amorphous SiO2 with 4.1 OH groups/nm², C atom (in C3H7Cl2Si; bonded to 3 H and C) of the adsorbed product of the step O-H* + Si(nPr)Cl3 → O-Si(nPr)Cl2* + HCl, at a coverage of 0.69/nm²
functional: PBEsol ΔSCF on r²SCAN+rVV10 geometries
remark: its lab check passed, but had no case like this; one small patch, and a learned potential made the glass; the surface is metastable, as it has a lower form; the product may have lower forms
C 1s XPS peak position on a binding-energy scale zeroed at the adsorbate-free surface's vacuum level and calibrated with one measured line: 290.07 eV